Calculated properties

When trigonal Hf2VS2Se4 (space group P3m1) (using the Hf2TaS2Se4 cell parameters) is calculated with DFT-HSE06, the net magnetization is 0.11 μB/atom.
When tetragonal MnZn (space group P4/mmm) is calculated with r²SCAN+SOC, the net magnetization is 1.85 μB/atom.
We ran SevenNet-0 (machine-learned potential) on tetragonal Cu2CoSiTe4 (space group I-42m) (remark: not the ground state) and found that its cell volume per atom is 25.9 A^3/atom.
When trigonal Si4GeSn3 (space group P3m1) ((0001) in-plane biaxial strain of +1.6%) is calculated with PBEsol+D3(BJ), the DOS near EF (about ±0.2 eV) is 0.037 states/eV per atom.